| Formula | Case | Method | Remark | Result |
|---|---|---|---|---|
| Ca/Zr co-substituted GaN in the layered hexagonal phase, kept flat, with cation-site fractions of 8.33% and 8.33%, respectively | relaxed lattice parameters and positions (zero stress), one Ga40Ca4Zr4N48 SQS, no configurational averaging | r²SCAN+rVV10 | - | cell volume normalised by the number of cation sites 23.45 Å^3; c-to-a ratio 1.377 |
| reaction Ta((CH3)3CN)(N(CH3)2)3* + H* → Ta((CH3)3CN)(N(CH3)2)2* + HN(CH3)2* on Si-terminated TaSi2(10-12) | - | harmonic transition-state theory on rev-vdW-DF2 | this method missed its lab check on barriers; the saddle is only one stage's, and another may be higher; DFT didn't follow the whole path | log₁₀(k_1/s⁻¹), forward step, per site with θ = 1 for each adsorbed reactant, T = 200 °C 0.8; log₁₀(k_1/s⁻¹), forward step, per site with θ = 1 for each adsorbed reactant, T = 300 °C 3.1; log₁₀(k_1/s⁻¹), forward step, per site with θ = 1 for each adsorbed reactant, T = 400 °C 4.7; log10 of the reverse rate constant in s⁻¹ at 300 °C, per site at unit coverages -6.7 |